| Crystal | Case | Functional | Remark | Result |
|---|---|---|---|---|
| wurtzite Al0.67Sc0.33N with Y on 4.17% of the cation sites | stress-free, one quasi-random Al30Sc16Y2N48 cell, lowest unconstrained path found for polarization reversal in 48 formula units | HSE06 on r2SCAN+rVV10 geometries | not checked against measurements | switching barrier 58.8 meV per formula unit |
| wurtzite Al₀.₈₃Sc₀.₁₇N with 12.5% Y on the cation sublattice | zero stress, single Al₃₄Sc₈Y₆N₄₈ SQS, lowest-energy unconstrained switching path found, 48 f.u. reversed | HSE06 on r2SCAN+rVV10 geometries | not checked against measurements | switching barrier 41.8 meV per formula unit |
| wurtzite Al₀.₈₃Sc₀.₁₇N with 12.5% Lu on the cation sublattice | zero external stress, single Al₃₄Sc₈Lu₆N₄₈ SQS cell, concerted ferroelectric switching via layered hexagonal geometry | LDA | not checked against measurements | switching barrier 85.8 meV per formula unit; energy of the reversed state relative to the start, with the dopants left in place -0.4 meV per formula unit; spontaneous polarization (half the charge switched along c) 111.6 μC/cm² |
| wurtzite Al₀.₇₅Sc₀.₂₅N with 8.33% La on the cation sublattice | (0001) epitaxial film, biaxial strain of +2%, alloy modelled by one Al₃₂Sc₁₂La₄N₄₈ SQS, spatially uniform P reversal passing through hexagonal BN-like layers | GGA-PBEsol | not checked against measurements | switching barrier 183.8 meV per formula unit; energy of the reversed state relative to the start, with the dopants left in place 22.4 meV per formula unit; spontaneous polarization (half the charge switched along c) 96.3 μC/cm² |
| wurtzite GaN doped with Mg on 12.5% of cation sites and charge-compensated by vacancies on 4.17% of the N sites | zero external stress, single Ga₄₂Mg₆N₄₆ SQS cell, concerted ferroelectric switching via layered hexagonal geometry | LDA | not checked against measurements | switching barrier 353.4 meV per formula unit; energy of the reversed state relative to the start, with the dopants left in place 8.7 meV per formula unit |
| wurtzite ZnO with 16.7% Mg on the cation sublattice | (0001) epitaxial film, biaxial strain of -3%, alloy modelled by one Zn₄₀Mg₈O₄₈ SQS, spatially uniform P reversal passing through hexagonal BN-like layers | r2SCAN+rVV10 | not checked against measurements | switching barrier 379.3 meV per formula unit; energy of the reversed state relative to the start, with the dopants left in place -0.1 meV per formula unit |
| polar orthorhombic (Pca21) ZrO2 with Sc on 6.25% of the cation sites and compensating vacancies on 1.56% of the O sites | (111) film at -1% biaxial strain, one quasi-random Zr30Sc2O63 cell, uniform polarization reversal with oxygen crossing the cation planes, through Pbcm | HSE06 on r2SCAN+rVV10 geometries | not checked against measurements | switching barrier 158.2 meV per formula unit |
| polar orthorhombic (Pca21) Hf₀.₅Zr₀.₅O₂ with Ce on 6.25% of the cation sites | (001) film, equibiaxial strain +1%, one SQS realization (Hf₁₅Zr₁₅Ce₂O₆₄), lowest unconstrained path found for polarization switching in 32 f.u. | LDA | not checked against measurements | switching barrier 40.6 meV per formula unit |
| Mg,O-codoped wurtzite Al₀.₇₅Sc₀.₂₅N with 4.17% of the cation sites occupied by Mg and 4.17% of the anion sites by O | zero stress, single Al₃₄Sc₁₂Mg₂N₄₆O₂ SQS, lowest-energy unconstrained switching path found, 48 f.u. reversed | GGA-PBEsol | not checked against measurements | switching barrier 68.7 meV per formula unit |
| polar orthorhombic (Pca21) HfO₂ with Ce on 6.25% of the cation sites | (111) film with εxx = εyy = -1% in the film plane, one Hf₃₀Ce₂O₆₄ SQS supercell, homogeneous reversal via space group Pbcm, O atoms traversing the cation planes | HSE06 on r2SCAN+rVV10 geometries | not checked against measurements | switching barrier 184.3 meV per formula unit |
| yttrium- and scandium-doped Pca2_1 ZrO₂ with the two dopants on 3.12% and 3.12% of the cation sites respectively and 1.56% of the O sites vacant for charge compensation | zero stress, single Zr₃₀YScO₆₃ SQS, homogeneous polarization switching via Pbcm, O ions crossing the cation planes | HSE06 on r2SCAN+rVV10 geometries | not checked against measurements | switching barrier 163.5 meV per formula unit |
| polar Pca2₁ phase of HfO₂ with 3.12 cat.% Nb and N on 1.56% of anion sites | unstressed, one Hf₃₁NbO₆₃N SQS, uniform polarization inversion, polar → tetragonal → reversed polar | r²SCAN | not checked against measurements | switching barrier 83.2 meV per formula unit; energy of the reversed state relative to the start, with the dopants left in place -0.9 meV per formula unit; spontaneous polarization (half the charge switched along c) 51.9 μC/cm² |